DFT results

- (CH3)2NNH2* → N(CH3)2* + NH2* on the N-terminated ε-TaN(10-11) surface: r²SCAN+rVV10//rev-vdW-DF2 (remark: not checked against measurements) energy of reaction with all species adsorbed separately -3.41 eV
- amorphous Si3N4 with 4.3 NH2 and 4.3 NH per nm², reaction N-H* + Si2H6 → N-SiH2(SiH3)* + H2, 1.16 nm² cell, gas at 10 Pa: transition-state theory on ωB97M-V//r²SCAN+rVV10 (remark: not checked against measurements; its edge-sharing tetrahedra may be unusually reactive; one patch of a glass that a learned potential made; the slab has a lower form) log10 of the rate coefficient for desorption of the gaseous product in s⁻¹ at 250 °C 12.8